MGGAC run on Ni2Si(0 1 0) surface (Pmmn), 3.8 Å film finished: work function φ = 5.05 eV; vs experiment: Ni2Si (Pnma): work function = 4.94 eV
LDA run on Zr2VMnGe2(0 0 1) surface (P-4m2), 21.2 Å film finished: work function φ = 3.40 eV
HSE06 run on Sr4IrPd(0 0 1) surface (C2/c), 9.6 Å film finished: work function φ = 2.54 eV
HSE06 run on ordered Ba0.75Ca0.25, (110) thin film, about 14 Å thick, with La for the outermost Ba finished: work function φ = 2.76 eV
r2SCAN run on Zr3TiMo2N6(1 0 0) surface (C2/m), 15.5 Å film finished: work function φ = 4.00 eV
r²SCAN+rVV10 run on La2Sc4Ge3O2 (I4/mmm), (101) surface, 12.6 Å film finished: work function φ = 2.71 eV
r2SCAN run on LaAu3Ge(0 1 0) surface (Cm), 9.7 Å film finished: work function φ = 4.04 eV
PBEsol run on Co2Pd2Ni3(11-20) surface (R3m), 3.9 Å film finished: work function φ = 4.71 eV
r2SCAN run on HfTi3C2N2(1 1 0) surface (P4mm), 6.5 Å film finished: work function φ = 3.25 eV
PBEsol run on WNi2Cu (P4/mmm), (110) surface, 3.8 Å film finished: work function φ = 4.75 eV
HSE12s run on Y3ZnGa2(1 1 0) surface (P4/mmm), 9.9 Å film finished: work function φ = 3.64 eV
sX-LDA run on YIr4Ga6, (001) thin film, about 9 Å thick (on the ordered crystal's own axes) (remark: doubtful: this k-mesh is coarse for a metal) finished: work function φ = 4.63 eV
rev-vdW-DF2 run on Au3CuIn2Sn6 (P-3m1), (10-10) surface, 7.6 Å film finished: work function φ = 4.32 eV
PBEsol run on ThIrSi3 (I4mm), (100) surface, 6.4 Å film finished: work function φ = 4.14 eV
r2SCAN run on Zr3TiVN5 (Imm2), (010) surface, 8.9 Å film (remark: not the ground state) finished: work function φ = 2.29 eV
HSE06 run on Cu7Zn2, (10-10) thin film, about 12 Å thick, with Ni for the outermost Cu (remark: doubtful) finished: work function φ = 4.53 eV
r2SCAN run on Co2Ni8Zn(1 0 0) surface (C2/m), 12.2 Å film finished: work function φ = 4.37 eV
v2-sregTM run on CaPtP(11-20) surface (P-6m2), 16.1 Å film finished: work function φ = 3.91 eV
r2SCAN run on ScPd6Ga2(1 1 0) surface (C2/m), 7.7 Å film finished: work function φ = 4.58 eV
r2SCAN run on Y3NiIn5, (10-10) thin film, about 13 Å thick (on the ordered crystal's own axes) finished: work function φ = 3.72 eV
r²SCAN+SOC run on Zr3Pt2PdZn3(10-10) surface (P-62m), 12.4 Å film finished: work function φ = 4.09 eV
HSE06 run on TaMn2Si(1 1 0) surface (Fm-3m), 4.1 Å film (remark: doubtful) finished: work function φ = 4.36 eV
r2SCAN run on Ru4Ni(1 1 0) surface (Immm), 8.6 Å film finished: work function φ = 5.05 eV
PBEsol run on La2PdAl2 (C2/m), (001) surface, 9.2 Å film (remark: doubtful: the cells may differ in a second way, such as a distortion that only some of them made, so their differences needn't come from the stated change) finished: work function φ = 2.99 eV